{"formula": "HfTiN2", "sg": "P-6m2", "case": "(11-20) surface, 6.0 Å film", "xc": "LDA", "nearest-neighbor distance averaged over all atoms [Å]": 2.020, "slab thickness between the outermost nuclei [Å]": 4.557, "separation of the closest pair of atoms [Å]": 1.940}
{"formula": "AlGaNi4Re2", "sg": "C2/m, monoclinic", "case": "(100) face, film thickness 3.5 Å", "xc": "PBEsol", "nearest-neighbor distance averaged over all atoms [Å]": 2.367, "slab thickness between the outermost nuclei [Å]": 3.131, "separation of the closest pair of atoms [Å]": 2.318}
{"formula": "phenacite-type germanium nitride", "case": "(0001) face, film thickness 7.7 Å", "xc": "LDA", "nearest-neighbor distance averaged over all atoms [Å]": 1.784, "slab thickness between the outermost nuclei [Å]": 6.771, "separation of the closest pair of atoms [Å]": 1.715}
{"formula": "Pd2CaP2", "sg": "I4/mmm, tetragonal", "case": "(100) face, film thickness 8.2 Å", "xc": "PBEsol", "nearest-neighbor distance averaged over all atoms [Å]": 2.424, "slab thickness between the outermost nuclei [Å]": 6.364, "separation of the closest pair of atoms [Å]": 2.160}
{"formula": "lutetium oxide", "sg": "P-3m1, trigonal", "case": "(0001) face, film thickness 5.6 Å", "xc": "PBEsol", "nearest-neighbor distance averaged over all atoms [Å]": 2.204, "slab thickness between the outermost nuclei [Å]": 4.103, "separation of the closest pair of atoms [Å]": 2.135}
{"formula": "SnGeSb2Te5", "sg": "Cm, monoclinic", "case": "(010) face, film thickness 6.2 Å", "xc": "PBE", "nearest-neighbor distance averaged over all atoms [Å]": 2.812, "slab thickness between the outermost nuclei [Å]": 3.727, "separation of the closest pair of atoms [Å]": 2.729}
{"formula": "ordered Hf0.5Zr0.5O2", "sg": "Pmmn, orthorhombic", "case": "(010) face, film thickness 7.2 Å", "xc": "PBEsol", "nearest-neighbor distance averaged over all atoms [Å]": 2.006, "slab thickness between the outermost nuclei [Å]": 5.667, "separation of the closest pair of atoms [Å]": 1.981}
{"formula": "BiInSb4Se6Te3", "case": "atomically thin sheet", "xc": "r2SCAN", "nearest-neighbor distance averaged over all atoms [Å]": 2.818, "out-of-plane distance between the outermost atoms [Å]": 7.213, "lattice parameter a [Å]": 4.138, "b-axis lattice constant [Å]": 21.52, "avg. distance from Bi to its 6 NNs [Å]": 3.050, "avg. distance from In to its 6 NNs [Å]": 2.922}
{"formula": "B2 rubidium chloride", "case": "(110) face, film thickness 13.7 Å", "xc": "PBEsol", "nearest-neighbor distance averaged over all atoms [Å]": 3.338, "slab thickness between the outermost nuclei [Å]": 10.97, "separation of the closest pair of atoms [Å]": 3.318}
{"formula": "α-cristobalite-like carbon dioxide", "case": "(001) face, film thickness 9.9 Å", "xc": "PBE", "nearest-neighbor distance averaged over all atoms [Å]": 1.339, "slab thickness between the outermost nuclei [Å]": 9.980, "separation of the closest pair of atoms [Å]": 1.185}
{"formula": "kotulskite (palladium monotelluride)", "sg": "P63/mmc, hexagonal", "case": "(11-20) face, film thickness 4.2 Å", "xc": "PBE", "nearest-neighbor distance averaged over all atoms [Å]": 2.651, "slab thickness between the outermost nuclei [Å]": 2.565, "separation of the closest pair of atoms [Å]": 2.651}
{"formula": "Li2VAlO4", "sg": "Pmmn", "case": "(100) surface, 6.0 Å film", "xc": "PBEsol", "nearest-neighbor distance averaged over all atoms [Å]": 1.842, "slab thickness between the outermost nuclei [Å]": 4.338, "separation of the closest pair of atoms [Å]": 1.756}
{"formula": "nickel", "case": "(111) thin film, thickness ~10 Å, Au replacing the outermost Ni atoms", "xc": "PBEsol", "nearest-neighbor distance averaged over all atoms [Å]": 2.440, "out-of-plane distance between the outermost atoms [Å]": 8.885}
{"formula": "WTaN2", "sg": "Cm, monoclinic", "case": "(010) face, film thickness 7.6 Å", "xc": "PBEsol", "nearest-neighbor distance averaged over all atoms [Å]": 1.978, "slab thickness between the outermost nuclei [Å]": 6.891, "separation of the closest pair of atoms [Å]": 1.897}
{"formula": "Bi2TeSSe", "case": "atomically thin sheet", "xc": "PBE", "nearest-neighbor distance averaged over all atoms [Å]": 2.898, "out-of-plane distance between the outermost atoms [Å]": 7.426, "lattice parameter a [Å]": 7.306, "b-axis lattice constant [Å]": 12.67, "avg. distance from Te to its 3 NNs [Å]": 3.159, "avg. distance from S to its 3 NNs [Å]": 2.868}
{"formula": "Bi2AgCoY2", "sg": "R3m, rhombohedral", "case": "(11-20) face, film thickness 4.6 Å", "xc": "PBEsol", "nearest-neighbor distance averaged over all atoms [Å]": 2.616, "slab thickness between the outermost nuclei [Å]": 2.869, "separation of the closest pair of atoms [Å]": 2.388}
{"formula": "MoWS2Se2", "sg": "Pm, monoclinic", "case": "atomically thin sheet, 1 ML", "xc": "PBE+D3(BJ)", "nearest-neighbor distance averaged over all atoms [Å]": 2.447, "out-of-plane distance between the outermost atoms [Å]": 3.253, "lattice parameter a [Å]": 3.220, "b-axis lattice constant [Å]": 5.578}
{"formula": "Zr2HfN3", "sg": "I4/mmm, tetragonal", "case": "(001) face, film thickness 6.8 Å", "xc": "PBEsol", "nearest-neighbor distance averaged over all atoms [Å]": 2.207, "slab thickness between the outermost nuclei [Å]": 4.657, "separation of the closest pair of atoms [Å]": 2.141}
{"formula": "SnGaMn", "sg": "P4/nmm, tetragonal", "case": "(100) face, film thickness 8.1 Å", "xc": "LDA", "nearest-neighbor distance averaged over all atoms [Å]": 2.508, "slab thickness between the outermost nuclei [Å]": 6.563, "separation of the closest pair of atoms [Å]": 2.413}
{"formula": "gallium oxide", "case": "(0001) thin film, thickness ~9 Å, Y replacing the outermost Ga atoms", "xc": "PBE", "nearest-neighbor distance averaged over all atoms [Å]": 1.942, "nearest-neighbor distance between a substituted site and the rest of the film [Å]": 2.048}
{"formula": "SrAg2", "sg": "Imma", "case": "(110) surface, 4.1 Å film", "xc": "PBE", "nearest-neighbor distance averaged over all atoms [Å]": 2.925, "slab thickness between the outermost nuclei [Å]": 2.987, "separation of the closest pair of atoms [Å]": 2.801}
{"formula": "yttrium nickel borocarbide", "sg": "I4/mmm, tetragonal", "case": "(100) face, film thickness 7.0 Å", "xc": "PBEsol", "nearest-neighbor distance averaged over all atoms [Å]": 1.822, "slab thickness between the outermost nuclei [Å]": 5.471, "separation of the closest pair of atoms [Å]": 1.458}
{"formula": "AlRu2Ti", "sg": "P4/mmm, tetragonal", "case": "(110) face, film thickness 4.3 Å", "xc": "PBEsol", "nearest-neighbor distance averaged over all atoms [Å]": 2.517, "slab thickness between the outermost nuclei [Å]": 2.290, "separation of the closest pair of atoms [Å]": 2.497}
{"formula": "Sn2CuAu", "sg": "Pnnm, orthorhombic", "case": "(001) face, film thickness 8.6 Å", "xc": "PBEsol", "nearest-neighbor distance averaged over all atoms [Å]": 2.661, "slab thickness between the outermost nuclei [Å]": 6.531, "separation of the closest pair of atoms [Å]": 2.612}
{"formula": "Ga3PAs2", "sg": "Imm2, orthorhombic", "case": "(010) face, film thickness 17.8 Å", "xc": "r2SCAN", "nearest-neighbor distance averaged over all atoms [Å]": 2.387, "slab thickness between the outermost nuclei [Å]": 16.29, "separation of the closest pair of atoms [Å]": 2.330}
{"formula": "MoWAs2I2", "sg": "Pm, monoclinic", "case": "atomically thin sheet, 1 ML", "xc": "PBE+D3(BJ)", "nearest-neighbor distance averaged over all atoms [Å]": 2.642, "out-of-plane distance between the outermost atoms [Å]": 10.37, "lattice parameter a [Å]": 3.421, "b-axis lattice constant [Å]": 6.113}
{"formula": "TaNO", "sg": "C2/m", "case": "(001) surface, 19.2 Å film", "xc": "PBEsol", "nearest-neighbor distance averaged over all atoms [Å]": 1.940, "slab thickness between the outermost nuclei [Å]": 17.47, "separation of the closest pair of atoms [Å]": 1.870}
{"formula": "CoLiF4", "sg": "P21/c, monoclinic", "case": "(010) face, film thickness 4.8 Å", "xc": "r2SCAN", "remark": "not the ground state", "nearest-neighbor distance averaged over all atoms [Å]": 1.824, "slab thickness between the outermost nuclei [Å]": 4.263, "separation of the closest pair of atoms [Å]": 1.775}
{"formula": "TaW2", "sg": "Fmmm", "case": "(100) surface, 6.4 Å film", "xc": "PBEsol", "remark": "doubtful: the cell's symmetry or starting geometry may have kept it from a lower structure", "nearest-neighbor distance averaged over all atoms [Å]": 2.614, "slab thickness between the outermost nuclei [Å]": 4.807, "separation of the closest pair of atoms [Å]": 2.578}
{"formula": "HfWO4", "sg": "P21", "case": "(100) surface, 9.8 Å film", "xc": "PBEsol", "nearest-neighbor distance averaged over all atoms [Å]": 2.002, "slab thickness between the outermost nuclei [Å]": 9.040, "separation of the closest pair of atoms [Å]": 1.890}
{"formula": "PdTeSe", "sg": "P21/c, monoclinic", "case": "(010) face, film thickness 12.8 Å", "xc": "PBE", "nearest-neighbor distance averaged over all atoms [Å]": 2.597, "slab thickness between the outermost nuclei [Å]": 11.38, "separation of the closest pair of atoms [Å]": 2.416}
{"formula": "Al5NiPt2Ru2", "sg": "P4mm, tetragonal", "case": "(110) face, film thickness 8.7 Å", "xc": "PBE", "nearest-neighbor distance averaged over all atoms [Å]": 2.528, "slab thickness between the outermost nuclei [Å]": 6.849, "separation of the closest pair of atoms [Å]": 2.385}